{"formula": "the transition state of the gas-phase ligand exchange TaCl5 + SiH(CH3)3 → TaHCl4 + SiCl(CH3)3", "case": "singlet path", "xc": "ωB97X-D3(BJ)", "unsigned imaginary frequency ν_i [cm⁻¹]": 161, "d(Ta–Si) of the additional bond between the reactants [angstrom]": 3.29, "Mayer bond order for the additional inter-reactant Ta-Si bond": 0.16, "q_Hirshfeld (first reactant fragment) [e]": -0.09}
{"formula": "transition state of the gas-phase reaction Si(CH3)3(NHSi(CH3)3) + SiH3OH → Si(CH3)3(OSiH3) + Si(CH3)3(NH2)", "case": "singlet path; second reactant: a molecular model of a lone silanol, in its smallest model; surface modeled: silica", "xc": "ωB97X-D3(BJ)", "unsigned imaginary frequency ν_i [cm⁻¹]": 205, "q_Hirshfeld (first reactant fragment) [e]": 0.34}
{"formula": "transition state for gas-phase ligand exchange between TiBr4 and Al(CH3)3 to give Ti(CH3)Br3 and Al(CH3)2Br", "case": "step 1 of the 2-step singlet mechanism", "xc": "ωB97X-D3(BJ)", "unsigned imaginary frequency ν_i [cm⁻¹]": 80, "q_Hirshfeld (first reactant fragment) [e]": 0.20}
{"formula": "first-order saddle point on the gas-phase protolysis pathway from SiBr4 + CH3OH to SiBr3OCH3 + HBr", "case": "on the singlet surface", "xc": "ωB97X-D3(BJ)", "unsigned imaginary frequency ν_i [cm⁻¹]": 165, "q_Hirshfeld (first reactant fragment) [e]": -0.24}
{"formula": "transition state for gas-phase ligand exchange between SiCl4 and SiH(CH3)3 to give SiHCl3 and SiCl(CH3)3", "case": "on the singlet surface", "xc": "ωB97X-D3(BJ)", "unsigned imaginary frequency ν_i [cm⁻¹]": 210, "interatomic distance of the additional Si···Si contact between the reactants [angstrom]": 3.02, "Mayer bond order (MBO) of the additional Si···Si interaction between the reactants": 0.15, "q_Hirshfeld (first reactant fragment) [e]": -0.22}
{"formula": "the transition state of the gas-phase silylation WF6 + Si2Cl6 → W(SiCl3)F5 + SiCl3F", "case": "singlet path", "xc": "ωB97X-D3(BJ)", "unsigned imaginary frequency ν_i [cm⁻¹]": 116, "q_Hirshfeld (first reactant fragment) [e]": 0.28}
{"formula": "transition state for gas-phase ligand exchange between MoOCl4 and AlI3 to give MoOCl3I and AlClI2", "case": "on the singlet surface", "xc": "ωB97X-D3(BJ)", "unsigned imaginary frequency ν_i [cm⁻¹]": 60, "q_Hirshfeld (first reactant fragment) [e]": 0.10}
{"formula": "the transition state of the gas-phase protolysis RhCl3 + N2H4 → Rh(NH2NH)Cl2 + HCl", "case": "singlet path", "xc": "ωB97X-D3(BJ)", "unsigned imaginary frequency ν_i [cm⁻¹]": 853, "q_Hirshfeld (first reactant fragment) [e]": -0.38}
{"formula": "[C6H5NH2···SiF(OSiH3)3]‡ transition state on the gas-phase pathway to HF + Si(OSiH3)3(NHC6H5)", "case": "singlet path; second reactant: a molecular model of a fluoride; surface modeled: silica", "xc": "ωB97X-D3(BJ)", "unsigned imaginary frequency ν_i [cm⁻¹]": 172, "q_Hirshfeld (first reactant fragment) [e]": 0.39}
{"formula": "transition state of the gas-phase abstraction Pt(CH3)2(cod) + CH3 → Pt(CH2)(CH3)(cod) + CH4", "case": "doublet path; cod: 1,5-cyclooctadiene", "xc": "ωB97X-D3(BJ)", "unsigned imaginary frequency ν_i [cm⁻¹]": 1676, "q_Hirshfeld (first reactant fragment) [e]": 0.04, "summed atomic spin populations Σρ_spin of the reactant 1 fragment": 0.47}
{"formula": "transition state of the gas-phase reaction Al(CH3CH(CH3)O)(CH3)2 + Si(OH)3(Si(OH)3) → Al(Si(OH)3)(CH3)2 + Si(OH)3(OCH(CH3)2)", "case": "singlet path, step 1 of 2; second reactant: a molecular model of an oxygen vacancy, which is an Si-Si bond; surface modeled: silica", "xc": "ωB97X-D3(BJ)", "remark": "another of the model's groups binds in the highest saddle, which may lie too low", "unsigned imaginary frequency ν_i [cm⁻¹]": 154, "d(Al–O) of the additional bond between the reactants [angstrom]": 1.84, "Mayer bond order for the additional inter-reactant Al-O bond": 0.74, "q_Hirshfeld (first reactant fragment) [e]": 0.13}
{"formula": "transition state of the gas-phase oxidative addition Ir(C2H4)Cp + CH3OH → IrH(C2H4)(CH3O)Cp", "case": "on the singlet surface", "xc": "ωB97X-D3(BJ)", "unsigned imaginary frequency ν_i [cm⁻¹]": 1265, "q_Hirshfeld (first reactant fragment) [e]": 0.10}
{"formula": "transition state of the gas-phase ligand exchange TiI4 + SiH3N(CH3)2 → Ti(N(CH3)2)I3 + SiH3I", "case": "on the singlet surface", "xc": "ωB97X-D3(BJ)", "unsigned imaginary frequency ν_i [cm⁻¹]": 104, "q_Hirshfeld (first reactant fragment) [e]": 0.01}
{"formula": "first-order saddle point on the gas-phase protolysis pathway from ZrCl4 + HI to ZrCl3I + HCl", "case": "on the singlet surface", "xc": "ωB97X-D3(BJ)", "unsigned imaginary frequency ν_i [cm⁻¹]": 455, "q_Hirshfeld (first reactant fragment) [e]": -0.05}
{"formula": "activated complex of the gas-phase reaction in which Si2H6 silylates HfCl4 to yield Hf(SiH3)Cl3 and SiH3Cl", "case": "on the singlet surface", "xc": "ωB97X-D3(BJ)", "unsigned imaginary frequency ν_i [cm⁻¹]": 213, "d(Hf–Si) of the additional bond between the reactants [angstrom]": 2.83, "Mayer bond order for the additional inter-reactant Hf-Si bond": 0.33, "d(Hf–H) of the additional bond between the reactants [angstrom]": 2.24, "Mayer bond order for the additional inter-reactant Hf-H bond": 0.18, "q_Hirshfeld (first reactant fragment) [e]": -0.06}
{"formula": "first-order saddle point along the gas-phase oxidative-addition pathway from Pt(CH3)2 + N2H4 to Pt(CH3)2(NH2)2", "case": "step 2 of the 2-step singlet mechanism", "xc": "ωB97X-D3(BJ)", "remark": "spin-contaminated", "unsigned imaginary frequency ν_i [cm⁻¹]": 552, "q_Hirshfeld (first reactant fragment) [e]": -0.07, "magnitude of the net spin population on the first reactant's atoms": 0.40}